Calculated properties

orthorhombic Al₂Fe₉B₉ (Cmcm) was studied in DFT (r2SCAN), where its mean atomic volume equals 8.6 Å3/atom.